Computed values

## amorphous multicomponent oxide with In, Ga and Zn cations in a mole ratio of 3:1:1, 12 O atoms (those within 4 Å of the defect) at an O vacancy holding one H (charge +1; as H on metal; the missing O was bonded to 2 In and 2 Zn; nearest metals Zn at 1.9 Å, Zn at 1.9 Å, In at 2.1 Å, In at 2.5 Å and Zn at 3.7 Å)
r²SCAN results
remark: not checked against measurements; a learned potential made the glass; without the cell's charged background, about 0.2 eV higher per unit of positive charge
mean initial-state O 1s core-level shift (CLS) in binding energy vs. the same atoms without the defect: 0.08 eV

## Ge-doped α-Ga2O3 (R-3c) with 6.25% of the Ga sites substituted (2.6×10²¹ cm⁻³), periodic array of neutral dopants, at the undoped r2SCAN lattice, no spin-orbit coupling
TASK on r²SCAN geometries results
remark: the same calculation in HSE06 missed its lab check
optical effective mass for E ∥ c (pure host, rigid bands, equal electron count): 0.567 m_0
in-plane (⊥ c) electron optical mass for the rigid-band host at equal carrier concentration: 0.526 m_0

## transition state for gas-phase oxidative addition of PH3 to PtCl2(CO)2 to give PtH(PH2)Cl2(CO)2, singlet path
ωB97X-D3(BJ) results
magnitude of the imaginary vibrational frequency: 257 cm⁻¹
net charge of the first reactant fragment from Hirshfeld population analysis: -0.06 e

## bare (010) surface of NiSi (space group Pnma, b < a and b < c), surface Si atom (bonded to 4 Ni and Si, and to C and B of the adsorbate; level with the adsorbate-free surface's top heavy atom) beside intact adsorbed BMe3, coverage 0.89 per nm²
r²SCAN on r²SCAN+rVV10 geometries results
remark: the thin slab distorts; the surface is metastable, as it has a lower form
Si Bader charge (ground state): 0.66 e
final-state Bader charge of Si, including the core-hole charge: -0.18 e

## β-Si3N4(10-10) with 4.5 NH2 and 4.5 NH per nm², band of the wag of NH2 bonded to Si (mixed with the motion of the slab's own bonds; 6 modes per cell) at the reacting site before the step N-H* + HfCl4 → N-HfCl3* + HCl, 1.3 nm² cell
rev-vdW-DF2 results
remark: such values missed their lab check in r2SCAN+rVV10; less sure, as it couples to atoms that were held
intensity-weighted mean harmonic frequency: 695 cm⁻¹

## Rh [Fm-3m], He interstitial at the 1/2⟨110⟩ edge dislocation, Burgers vector 1/2⟨110⟩, line along ⟨112⟩, glide plane (111), one defect per 9.3 Å of line
RPBE on PBEsol geometries results
remark: the same calculation in r2SCAN missed its lab check in other metals
dislocation binding energy Eb (Eb > 0 means attraction): 1.75 eV

## Si(100)-(2×1) with every dimer capped by one NH2 and one H, the NH2 groups aligned on one side of the row, C atom (in C4F6; bonded to 2 F and C, and to N of the surface; one of 2 alike) of reacted hexafluorobutadiene (turned into C4H4F6N2 (with H4N2 from the slab, on Si)), coverage 0.85 per nm²
PBEsol ΔSCF on r²SCAN+rVV10 geometries results
remark: not checked against measurements; other products may be lower
C 1s binding energy shift relative to C bonded to 2 F and C in gas-phase C4F6: -1.60 eV

## Th on Ir sites at the Σ9 (221)[1-10] STGB in fcc Ir, one Th atom per 0.45 nm² of boundary, pulled along its normal at 0 K with the lateral lattice held, 76-site bicrystal 5.4 Å across at its narrowest with boundaries 13 Å apart, strain counted from the clean bicrystal's length
r²SCAN results
remark: not fully relaxed
max. cavity radius r_max (to nearest nucleus, ε = 21%): 3.4 angstrom
largest lateral slip between neighbouring atoms at 21% strain: 3.3 angstrom

## CoSi [P213], interstitial I, most stable site, I takes a site of Si and pushes that atom out, I next to 6 Co and 7 Si, one Si atom moved from its own site to a site of Co, host Co displaced off the lattice sites
r²SCAN results
q_Bader(I): -0.02 e
iodine atomic volume V from Bader partitioning: 17.0 Å3

## (2×1)-reconstructed diamond(100) surface, each dimer carbon bonded to a single H, etch step (*C)2(*CH)CH + HF(g) → (*C)(*CH)CHF + *CH (HF breaking the C-C back bond), 1.01 nm² cell
r²SCAN+rVV10 results
remark: its k-points omit Γ, so the gap may be too wide
calculated initial thin-slab band gap including surface states: 4.36 eV
calculated thin-slab band gap including surface states at the transition state: 2.62 eV
calculated thin-slab band gap including surface states with the products adsorbed: 4.34 eV

## amorphous multicomponent oxide with In, Ga and Zn cations in a mole ratio of 3:2:1, Ga atom (bonded to 5 O at 1.86 to 1.98 Å), defect-free, quenched sample 7
r²SCAN results
remark: such values missed their lab check; a learned potential made the glass; the sign means little, as η is near 1
C_Q(⁷¹Ga): 8.4 MHz
η (EFG): 0.91

## amorphous Ga2O3, O atom (neighbours Ga at 1.83 Å (which has 4 O), Ga at 1.92 Å (4 O), Ga at 1.98 Å (5 O); 1.82 Å from the defect) at an O vacancy (charge +2; the missing O was bonded to 3 Ga; nearest metals Ga at 2.0 Å, Ga at 2.2 Å, Ga at 2.6 Å, Ga at 3.1 Å and Ga at 3.4 Å), 1 eV broadening, energy scale calibrated to ZnO's measured peak
r²SCAN with half a core hole results
remark: such values missed their lab check; a learned potential made the glass
photon energy at which the O K-edge absorption cross section first reaches 0.25 Mb: 532.51 eV
O K-edge absorption centroid position in the 528–548 eV window: 539.19 eV
O K-edge NEXAFS peak position (1st of 3): 534.5 eV
O K-edge absorption peak energy (2nd of 3 peaks): 539.4 eV
energy of the 3rd of 3 absorption maxima at the oxygen K edge: 545.4 eV

## vacuum-separated ZrO2 (101) slab containing 6 cation planes and constructed from the tetragonal structure (space group P42/nmc), indexed on a 3.6 × 3.6 × 5.2 Å cell, 1×2 cell, bare, doped with 2 La for Zr and 1 O vacancy per 91 Å² cell, dopants in the outermost cation layer
LDA on r²SCAN+rVV10 geometries results
remark: the same calculation in r2SCAN+rVV10 missed its lab check; the doped film is only metastable with the dopants in the middle
relative energy of La at this site vs. the film center (negative if more stable here): -1.580 eV per La

## baddeleyite-type HfO2, N-on-O substitution, threefold O site, charge +4, 1 unpaired electron, N relaxed off the site, like an interstitial beside a vacancy, no free-carrier scattering, 1e20 defects/cm³
HSE06 (partly with r²SCAN force constants) + T-matrix and Boltzmann transport results
remark: the same calculation in r2SCAN missed its lab check on dopants that give free carriers; the defect's scattering is probably a little low; leaves out scattering by the defect's spin or reorientation; the host's anharmonic force constants fit less well than usual
mean phonon-defect scattering rate τ⁻¹ at 1.5 THz from the force-constant perturbation VK alone: 11 ns⁻¹
mean phonon-defect scattering rate τ⁻¹ at 2 THz from the force-constant perturbation VK alone: 35 ns⁻¹
mean phonon-defect scattering rate τ⁻¹ at 3 THz from the force-constant perturbation VK alone: 100 ns⁻¹
mean phonon-defect scattering rate τ⁻¹ at 4 THz from the force-constant perturbation VK alone: 130 ns⁻¹
mean phonon-defect scattering rate τ⁻¹ at 6 THz from the force-constant perturbation VK alone: 170 ns⁻¹
mean phonon-defect scattering rate τ⁻¹ at 8 THz from the force-constant perturbation VK alone: 170 ns⁻¹

## As solute atom at the [0001]-tilt Σ7 (21-30) symmetric GB in hexagonal close-packed Ru, one solute atom per 0.61 nm²
GGA-PBEsol results
remark: only its sign in r2SCAN was checked against measurements; the host has moments that may be an artifact
Rice-Wang ΔW_sep per solute, most favorable free-surface site on either side of the fracture (< 0 embrittling): -1.71 eV

## gas-phase protonolysis of (EtCp)Rh(CO)2 by CH3OH, giving Rh(CH3O)(CO)2 and EtCpH, EtCpH: 1-ethylcyclopentadiene
ωB97X-D3(BJ) results
ΔS of reaction at 1 bar and 298 K: 31.7 J/(mol K)
ΔZPVE from reactants to products: -3.1 kJ mol⁻¹

## breaking of the silicon–silicon bond in Si(SiH3)2F-SiH3 (a molecular model of silicon) by the F⁻ anion with the NH4⁺ cation in water, 3 further explicit waters, etchant at 1 mol/L, its parts already together, associative path
r²SCAN-D4/SMD//B3LYP-D4 results
remark: this method missed its lab check; no saddle was found, so a constrained structure stands in for it
free energy of the Si–Si cleavage transition state TS2 at 25 °C relative to the reactants at infinite separation: 78.1 kJ mol⁻¹

## amorphous InGaZnO4 cooled from the melt at 3 K/ps, O atom (bonded to 1 In, 2 Ga and 1 Zn; to 1 In, 1 Ga and 1 Zn without the defect; 3.62 Å from the defect) at an O vacancy holding one H (charge -1; as H on metal; the missing O was bonded to 1 In, 1 Ga and 2 Zn; nearest metals Zn at 1.3 Å, Ga at 1.9 Å, Zn at 1.9 Å, In at 2.6 Å and Ga at 3.2 Å)
r²SCAN results
remark: such values missed their lab check; a learned potential made the glass; it may ionize in a larger cell; metals trap two of the electrons, and in HSE06 such forms are almost never as stable as charge +1
NQCC C_Q for ¹⁷O: -2.63 MHz
η (EFG): 0.47

## amorphous indium gallium oxide with an atomic In:Ga ratio of 1:2, Ga atom (bonded to 4 O; 2.60 Å from the defect) at an O vacancy (charge +2; the missing O was bonded to 1 In and 2 Ga; nearest metals Ga at 1.8 Å, In at 2.1 Å, Ga at 2.6 Å, Ga at 3.2 Å and In at 3.3 Å)
LAK on r²SCAN geometries results
remark: such values missed their lab check; a learned potential made the glass; includes a lasting rearrangement of the glass
C_Q(⁷¹Ga): 33.0 MHz

## zinc-blende GaAs, defect pair of an interstitial H atom and a Mg-on-Ga substitution, charge -1, spin 1/2, about Cs symmetry, nucleus: Mg with 1 H at 2.08 Å and 4 As at 2.53 to 2.58 Å, part of the defect, 2.08 Å from the atom with the most spin
HSE results
remark: this charge is never the stable one; not fully relaxed; the isotropic part lacks core polarization
²⁵Mg principal hyperfine coupling constant of smallest magnitude: -2.80 MHz
intermediate-magnitude principal value of the ²⁵Mg hyperfine tensor: -2.84 MHz
²⁵Mg HFC principal component Aii (largest in magnitude): -3.79 MHz

## amorphous indium gallium oxide with an atomic In:Ga ratio of 2:1, In atom (bonded to 5 O; to 6 O without the defect; 2.38 Å from the defect) at an O vacancy holding one H (charge -1; as H on metal; the missing O was bonded to 2 In and 1 Ga; nearest metals Ga at 1.8 Å, In at 2.0 Å, In at 2.4 Å, In at 3.4 Å and In at 3.5 Å)
HSE06 on r²SCAN geometries results
remark: such values missed their lab check, which had only other elements; a learned potential made the glass; it may ionize in a larger cell; metals trap two of the electrons, and in HSE06 such forms are almost never as stable as charge +1; includes a lasting rearrangement of the glass
C_Q (e²qQ/h) of ¹¹⁵In: 360 MHz

## the reaction W(C6H6)* + O* → W(cyclo[CCHCHCHCHCH])* + OH* on W(110)
rev-vdW-DF2 results
remark: this method missed its lab check; an adsorbate's ring lies on the surface, and has nearly left its metal; the barrier may be far too high, as the path may not begin at the reactant's lowest pose
reaction barrier referenced to the separately adsorbed reactants: 2.01 eV

## N2H4 adsorbed on bare bixbyite Y2O3(111), coverage 0.52 per nm², intact
rev-vdW-DF2//r²SCAN+rVV10 results
adsorption energy (negative if bound): -1.40 eV

## Si-O bond breaking by OH⁻(aq) in SiO2 modeled as a Si(OSiH3)F2-OSiH3 cluster, 1 further explicit water, etchant at 1 mol/L, associative path
PBE0-D3(BJ)/SMD//B3LYP-D4 results
remark: this method missed its lab check; with so few waters the barrier may be far off
Gibbs free energy barrier at 25 °C (largest rise from the reactants or any preceding minimum): 59.1 kJ mol⁻¹
log10(k_Eyring/s⁻¹) per bond at 25 °C with 1 mol/L etchant: 2.4